Calculated properties

Mo dissolved in Ag at 700 K
functional: r2SCAN meta-GGA
Gibbs free energy of grain boundary segregation: -0.044 eV
E_seg at the most stable site: -0.066 eV
excess volume per solute atom: 1.73 Å³

Pd dissolved in Ag at 600 K
functional: r2SCAN meta-GGA
Gibbs free energy of grain boundary segregation: -0.020 eV
E_seg at the most stable site: -0.025 eV
excess volume per solute atom: -3.04 Å³

Ag dissolved in Al at 600 K
functional: r2SCAN meta-GGA
Gibbs free energy of grain boundary segregation: -0.218 eV
E_seg at the most stable site: -0.273 eV
excess volume per solute atom: 1.89 Å³

Fe dissolved in Ni at 600 K
functional: r2SCAN meta-GGA
Gibbs free energy of grain boundary segregation: -0.107 eV
E_seg at the most stable site: -0.100 eV
excess volume per solute atom: 1.21 Å³

Cu dissolved in Ag at 900 K
functional: r2SCAN meta-GGA
Gibbs free energy of grain boundary segregation: -0.227 eV
E_seg at the most stable site: -0.310 eV
excess volume per solute atom: -5.38 Å³

W dissolved in Cu at 650 K
functional: r2SCAN meta-GGA
Gibbs free energy of grain boundary segregation: -0.344 eV
E_seg at the most stable site: -0.516 eV
excess volume per solute atom: 5.81 Å³

In dissolved in Cu at 700 K
functional: r2SCAN meta-GGA
Gibbs free energy of grain boundary segregation: -0.553 eV
E_seg at the most stable site: -0.925 eV
excess volume per solute atom: 9.81 Å³

Br in Al at 600 K
functional: r2SCAN meta-GGA
Gibbs free energy of grain boundary segregation: -1.57 eV
E_seg at the most stable site: -1.93 eV
excess volume per solute atom: 12.8 Å³

Pd dissolved in Al at 600 K
functional: r2SCAN meta-GGA
Gibbs free energy of grain boundary segregation: -0.352 eV
E_seg at the most stable site: -0.528 eV
excess volume per solute atom: -3.66 Å³

Na dissolved in Al at 900 K
functional: r2SCAN meta-GGA
Gibbs free energy of grain boundary segregation: -0.818 eV
E_seg at the most stable site: -0.920 eV
excess volume per solute atom: 9.49 Å³

Sn in Ni at 600 K
functional: r2SCAN meta-GGA
Gibbs free energy of grain boundary segregation: -0.734 eV
E_seg at the most stable site: -1.01 eV
excess volume per solute atom: 8.63 Å³

Cu dissolved in Pt at 550 K
functional: r2SCAN meta-GGA
Gibbs free energy of grain boundary segregation: 0.085 eV
E_seg at the most stable site: -0.037 eV
excess volume per solute atom: -3.27 Å³

Pt dissolved in Al at 850 K
functional: r2SCAN meta-GGA
Gibbs free energy of grain boundary segregation: -0.589 eV
E_seg at the most stable site: -0.788 eV
excess volume per solute atom: -4.76 Å³

Nb dissolved in Ni at 600 K
functional: r2SCAN meta-GGA
Gibbs free energy of grain boundary segregation: -0.614 eV
E_seg at the most stable site: -0.719 eV
excess volume per solute atom: 6.88 Å³

In in Al at 500 K
functional: r2SCAN meta-GGA
Gibbs free energy of grain boundary segregation: -0.493 eV
E_seg at the most stable site: -0.772 eV
excess volume per solute atom: 9.99 Å³

Mg in Al at 750 K
functional: r2SCAN meta-GGA
Gibbs free energy of grain boundary segregation: -0.314 eV
E_seg at the most stable site: -0.421 eV
excess volume per solute atom: 5.55 Å³